SrZrN2 in R-3m was studied in rev-vdW-DF2, where its cell volume per atom equals 14 A^3/atom.

Within r2SCAN, Lu2TlAsSe2 in P-3m1 is found to have an electronic dielectric permittivity ε_el (r2SCAN meta-GGA) of 9.38.

Within PBE, PdMg2H in I4/mcm is found to have a cell volume per atom of 15 A^3/atom.

Within r²SCAN+rVV10, BiRbO2 in C2/c is found to have a cell volume per atom of 20 A^3/atom.

In4Se3 (tetraindium triselenide) in R-3m was studied in r2SCAN, where its cell volume per atom equals 31 A^3/atom.

NbScBO in Cmcm was studied in PBE, where its cell volume per atom equals 12 A^3/atom.

Within r²SCANh, Cu2B6S3 in F4132 (non-spin-polarized) is found to have a theoretical band gap of 1.9 eV.

Within r2SCAN, Cs2KPbF6 in Fm-3m is found to have a cell volume per atom of 22 A^3/atom.